Computed values

r2SCAN+rVV10 predicts that a single Mo adatom on Al(111) with Zn in a quarter of its top layer (remark: a lower site may have been missed; the adatom is metastable, as it's lower once it enters or rearranges the surface; the adatom is partly embedded, or the surface buckles under it; functionals disagree on its spin; the added element's arrangement is assumed) has an adatom–surface-atom exchange energy of -3.107 eV.